First-principles data

Q: What does r2SCAN + SOC give for Cu2RbTaTe4 (Ama2) (remark: The undoped crystal's own electrons and holes change the coefficient by 10 μV/K or more up to 10¹⁸ per cm³ at 900 K, and the second set's often at heavier doping and lower temperature too. Those values hang on the gap, and on giving electrons and holes the same relaxation time. r2SCAN usually makes a gap too narrow. HSE06 gives these bands a gap of 1.70 eV)?
A: The undoped conductivity over relaxation time (900 K) is 0.0036 ×10¹⁸ per Ω m s.

Task: estimate the HSE06 + SOC result for AsTeSe (C2/m).
Answer: undoped conductivity over relaxation time (best conducting, 300 K) 0.00027 ×10¹⁸ per Ω m s, undoped conductivity over relaxation time (best conducting, 600 K) 0.056 ×10¹⁸ per Ω m s, undoped conductivity over relaxation time (best conducting, 900 K) 0.58 ×10¹⁸ per Ω m s, undoped conductivity over relaxation time (second, 300 K) 0.00015 ×10¹⁸ per Ω m s, undoped conductivity over relaxation time (second, 600 K) 0.040 ×10¹⁸ per Ω m s and undoped conductivity over relaxation time (second, 900 K) 0.43 ×10¹⁸ per Ω m s

Task: estimate the HSE06 + SOC result for AgAl2CuSe4 (I-42m).
Answer: undoped conductivity over relaxation time (900 K) 0.00014 ×10¹⁸ per Ω m s

Q: What does HSE06 + SOC give for Ag2GeSSe2 (Cmc21)?
A: The undoped conductivity over relaxation time (600 K) is 0.00015 ×10¹⁸ per Ω m s and the undoped conductivity over relaxation time (900 K) is 0.0083 ×10¹⁸ per Ω m s.

Q: What does HSE06 + SOC give for Ca2FN2 (C2/c)?
A: The undoped conductivity over relaxation time (300 K) is 180 ×10¹⁸ per Ω m s, the undoped conductivity over relaxation time (600 K) is 180 ×10¹⁸ per Ω m s and the undoped conductivity over relaxation time (900 K) is 180 ×10¹⁸ per Ω m s.

Q: What does HSE06 + SOC give for suredaite (PbS3Sn)?
A: The undoped conductivity over relaxation time (900 K) is 0.00077 ×10¹⁸ per Ω m s.

Q: What does HSE06 + SOC give for rock-salt ScAs (Fm-3m)?
A: The undoped conductivity over relaxation time (300 K) is 120 ×10¹⁸ per Ω m s, the undoped conductivity over relaxation time (600 K) is 130 ×10¹⁸ per Ω m s and the undoped conductivity over relaxation time (900 K) is 130 ×10¹⁸ per Ω m s.

Task: estimate the r2SCAN + SOC result for HgS2Zn (Pmn21) (remark: The undoped crystal's own electrons and holes change the coefficient by 10 μV/K or more up to 10¹⁸ per cm³ at 900 K, and the second set's often at heavier doping and lower temperature too. Those values hang on the gap, and on giving electrons and holes the same relaxation time. r2SCAN usually makes a gap too narrow. HSE06 gives these bands a gap of 1.48 eV).
Answer: undoped conductivity over relaxation time (600 K) 0.0012 ×10¹⁸ per Ω m s and undoped conductivity over relaxation time (900 K) 0.033 ×10¹⁸ per Ω m s

Q: What does r2SCAN + SOC give for SrGa2As2 (P2/m) (remark: The undoped crystal's own electrons and holes change the coefficient by 10 μV/K or more up to 10¹⁹ per cm³ at 900 K, and the second set's often at heavier doping and lower temperature too. Those values hang on the gap, and on giving electrons and holes the same relaxation time. r2SCAN usually makes a gap too narrow. HSE06 gives these bands a gap of 0.83 eV)?
A: The undoped conductivity over relaxation time (third, 300 K) is 5.4e-06 ×10¹⁸ per Ω m s, the undoped conductivity over relaxation time (third, 600 K) is 0.0038 ×10¹⁸ per Ω m s and the undoped conductivity over relaxation time (third, 900 K) is 0.044 ×10¹⁸ per Ω m s.

Q: What does r2SCAN + SOC give for O4PdSe (C2/c) (remark: The undoped crystal's own electrons and holes change the coefficient by 10 μV/K or more up to 10¹⁸ per cm³ at 900 K, and the second set's often at heavier doping and lower temperature too. Those values hang on the gap, and on giving electrons and holes the same relaxation time. r2SCAN usually makes a gap too narrow. HSE06 gives these bands a gap of 3.26 eV; The holes are so heavy that they may hop rather than move in bands, which the calculation assumes)?
A: The undoped conductivity over relaxation time (best conducting, 900 K) is 0.00075 ×10¹⁸ per Ω m s, the undoped conductivity over relaxation time (second, 900 K) is 0.00055 ×10¹⁸ per Ω m s and the undoped conductivity over relaxation time (third, 900 K) is 0.00046 ×10¹⁸ per Ω m s.

Q: What does HSE06 + SOC give for P6Pt4Sr (C2/c)?
A: The undoped conductivity over relaxation time (600 K) is 0.0027 ×10¹⁸ per Ω m s and the undoped conductivity over relaxation time (900 K) is 0.073 ×10¹⁸ per Ω m s.

Task: estimate the HSE06 + SOC result for CdHg2S3 (Cmc21).
Answer: undoped conductivity over relaxation time (a, 600 K) 0.00023 ×10¹⁸ per Ω m s, undoped conductivity over relaxation time (a, 900 K) 0.012 ×10¹⁸ per Ω m s, undoped conductivity over relaxation time (b, 600 K) 0.00024 ×10¹⁸ per Ω m s, undoped conductivity over relaxation time (b, 900 K) 0.012 ×10¹⁸ per Ω m s, undoped conductivity over relaxation time (c, 600 K) 0.00024 ×10¹⁸ per Ω m s and undoped conductivity over relaxation time (c, 900 K) 0.012 ×10¹⁸ per Ω m s